Computed values

formula  case  theory  remark  result
4H-SiC(0001), with one H on each top Si atom  gain peak (mostly the Si-H stretch of SiH bonded to three C; the higher in wavenumber of 2 such) in the infrared difference spectrum (after less before, reacting groups only, field normal to the surface, 20 cm-1 line width) of the step Si-H* + HfCl4 → Si-HfCl3* + HCl, 1.0 nm² cell  r2SCAN+rVV10  the product may have lower forms  harmonic frequency 2239 cm⁻¹
hydroxylated (-111) face of monoclinic-phase HfO2 with singly coordinated OH at 2.3 nm⁻² and bridging OH at 2.3 nm⁻²  band of the skeletal bend at Hf bonded to F and six O (mixed with the skeletal bend at W bonded to five F and two O; Hf-O stretch of OH bonded to two Hf; the 3rd highest in wavenumber of 4 such; 2 modes per cell) at the reacting site after the step O-H* + WF6 → O-WF5* + HF, 1.3 nm² per periodic cell  DFT-PBEsol  such values missed their lab check in r2SCAN+rVV10; the product may have lower forms; less sure, as it couples to atoms that were held  intensity-weighted average harmonic wavenumber 490 cm⁻¹
amorphous SiO2 with a surface OH density of 4.1 nm⁻²  band of the Si-O stretch of OH bonded to Si (mixed with the motion of the slab's own bonds; bend of OH bonded to Si; the lower in wavenumber of 2 such; one mode per cell) at the reacting site after the step O-H* + SiH3(NiPr2) → O-SiH3* + HNiPr2, 1.5 nm² per periodic cell  DFT-PBEsol  such values missed their lab check in r2SCAN+rVV10; one small patch, and a learned potential made the glass; the product may have lower forms  harmonic frequency 911 cm⁻¹
gaseous SeHCl⁻  doublet, anion of: chlorohydridoselenium  ωB97X-D3(BJ)  -  vibrational wavenumber in the harmonic approximation (mode 1 out of 3, lowest first) 182 cm⁻¹; vibrational wavenumber in the harmonic approximation (mode 2 out of 3, lowest first) 387 cm⁻¹; vibrational wavenumber in the harmonic approximation (mode 3 out of 3, lowest first) 2492 cm⁻¹